{"compound": "free-standing HfO2 slab (parent phase: tetragonal P42/nmc, orientation: (112), cation layers: 8)", "system": "indexing cell: 3.6 × 3.6 × 5.2 Å, adsorbate: O (as peroxide), coverage per face: 1 O per 36 Å² cell", "method": "r2SCAN+rVV10", "remark": "not checked against measurements", "effective coordination number (ECN) in cation layer 1 from the surface, top and bottom averaged": 5.8, "effective coordination number (ECN) in cation layer 2 from the surface, top and bottom averaged": 6.7, "effective coordination number (ECN) in cation layer 3 from the surface, top and bottom averaged": 7.3, "effective coordination number (ECN) in cation layer 4 from the surface, top and bottom averaged": 6.4}
{"compound": "freestanding (110)-oriented rutile GeO2 (P42/mnm) film 4 cation layers thick", "system": "2×1 surface cell, 1 × (3 oxygen atoms replaced by 2 nitrogen atoms) on each face per 36 Å² cell", "method": "r2SCAN+rVV10", "remark": "not checked against measurements", "effective coordination number (ECN) in cation layer 1 from the surface, top and bottom averaged": 4.8, "effective coordination number (ECN) in cation layer 2 from the surface, top and bottom averaged": 6.0}
{"compound": "a free-standing (110) film of 4 cation layers cut from non-polar orthorhombic (Pbcn) Hf0.5Zr0.5O2", "system": "indexed on a 5.0 × 5.7 × 5.2 Å cell, Hf and Zr in alternate planes, with 2 H2O taken up on each face per 39 Å² cell", "method": "r2SCAN+rVV10", "remark": "not checked against measurements", "effective coordination number (ECN) in cation layer 1 from the surface, top and bottom averaged": 5.8, "effective coordination number (ECN) in cation layer 2 from the surface, top and bottom averaged": 5.8}